Calculated properties

Task: estimate the HSE06 at r2SCAN's lattice result for Be on Ga's site next to S on O's site in beta-Ga2O3 (C2/m) (charge +3, at a 6-fold site of Ga and a 4-fold site of O, C1 but nearly Cs symmetry) (remark: the structure may be metastable in r2SCAN).
Answer: mean distance from S to 2 O neighbours (for the defect's S) 1.566 Å and bond length Be-O (the shortest at the defect) 1.584 Å